DFT results

## polar orthorhombic ZrO2 (S.G. 29, Pca21), 3.12% O site vacancies, uncompensated, (001) film at +2% biaxial strain, Zr32O62 cell
r2SCAN+rVV10 results
average Bader charge of Zr: 2.62 e

## polar orthorhombic (Pca21) Hf0.5Zr0.5O2 with Ba on 3.12% of the cation sites and compensating vacancies on 1.56% of the O sites, (001) film at +1% biaxial strain, one quasi-random Zr16Hf15BaO63 cell
r2SCAN+rVV10 results
average Bader charge of Zr: 2.69 e

## polar orthorhombic (Pca21) ZrO2 with N on 3.12% of the anion sites and compensating vacancies on 1.56% of the O sites, clamped to the polar phase's (111) plane at 0% biaxial strain, in its own lowest orientation, Zr32O61N2 cell
r2SCAN+rVV10 results
average Bader charge of Zr: 2.67 e
average Bader charge of O: -1.35 e
average Bader charge of N: -1.69 e

## P42/nmc Hf0.5Zr0.5O2 containing 3.12 cation% Ga, 3.12 cation% Sc and compensating vacancies on 1.56% of O sites, stress-free, one quasi-random Hf15Zr15GaScO63 cell
r2SCAN+rVV10 results
remark: the tetragonal cell is distorted, and is tetragonal only on average
average Bader charge of Zr: 2.70 e